Within r2SCAN+U, nickel palladium oxide (NiPd₃O₄) [#65] is found to have a bulk modulus K of 173 GPa.

ordered Zr₀.₅Ti₀.₅Ta₂O₄N₂ [#2] was studied in r2SCANh, where its average volume per atom equals 10.6 Å³/atom.

Within r2SCAN+rVV10, ordered Na₀.₅Li₀.₅Te₃ [#156] is found to have a magnetic moment of 0.00 μB/atom.

Y2Bi2Te [P4/nmm] was studied in r2SCAN meta-GGA, where its calculated density equals 7.79 g/cc, its energy relative to the most stable decomposition products equals 42 meV/atom, its cohesion energy equals 4.14 eV per atom and its N(E_F) equals 0.19 per eV per atom.

Within r2SCAN+rVV10, Os3O8 [Cmmm] is found to have a calculated density of 8.26 g/cc, an energy relative to the most stable decomposition products of 80 meV/atom, a cohesion energy of 5.44 eV per atom and a N(E_F) of 0.30 per eV per atom.

manganese iron germanide (Mn₃Fe₂Ge₃) [#193] was studied in r2SCAN meta-GGA, where its average volume per atom equals 13.7 Å³/atom.

Sb₂Se [#164] was studied in r2SCAN+D4, where its elastic shear modulus equals 21 GPa and its E equals 52 GPa.

Within Boltzmann equation in r2SCAN+rVV10, cadmium telluride (CdTe₂) [#205] (temperature: 300) is found to have a r2SCAN BTE lattice thermal conductivity at 300 K, averaged over x, y and z of 0.79 W/(m·K), a minimum over directions of the lattice thermal conductivity κ_l at 300 K from r2SCAN Boltzmann transport of 0.79 W/(m·K), a ratio of κ_L in the most conductive direction to that in the least conductive at 300 K (Boltzmann transport, r²SCAN) of 1.00, an average frequency-normalised phonon linewidth at 300 K (Boltzmann transport, r2SCAN) of 6.80 % and a fractional contribution of intermode tunnelling to κ_ph at T = 300 K from the phonon Boltzmann equation in r2SCAN of 22.00 %.

Within HSE06 hybrid DFT, Gd2Si2O7 [C2/m] is found to have a calculated electronic band gap of 6.39 eV.

Within r2SCAN meta-GGA, YSiHBrF3 [P2/m] is found to have a calculated electronic band gap of 2.64 eV.

yttrium silver palladium oxide (YAg₃Pd₃O₈) [#166] was studied in r2SCAN+rVV10, where its bulk modulus K equals 136 GPa.

Within HSE06+D3, (NF₃)(CF₄) [#7] is found to have a ΔE_f of -1.34 eV per atom.

Zr2TiS3Br3 [Pmmn] (wavelength: 633, thickness: 10) was studied in r2SCAN+rVV10, where its redness (a*) equals 3, its yellowness (b*) equals -11, its CIELAB chroma C*_ab equals 12, its flat-surface absorptance averaged over the solar spectrum equals 63 %, its daylight transmittance at a film thickness of 10 nm equals 76 % and its width of the energy window where the principal components of Re ε differ in sign equals 1.63 eV.

Within r2SCAN meta-GGA, chromium titanium oxide (CrTiO₃) [#148] (remark: the magnetic order is undecided) is found to have a maximum on-site magnetic moment of 2.36 Bohr magnetons and a spontaneous magnetization of 0.00 T.

hawleyite (CdS) was studied in r2SCAN, Reuss's bound at 300 K, where its r2SCAN Reuss-averaged bulk modulus at 300 K equals 59.4 GPa. As measured, CdS (hexagonal, P63mc) has a bulk modulus of 61.4 GPa (single crystal, 293 K, Reuss value from single-crystal elastic constants).

beryllium scandium sulfide (BeSc₂S₄) [#227] was studied in r2SCAN+rVV10, where its magnetic moment equals 0.00 μB/atom.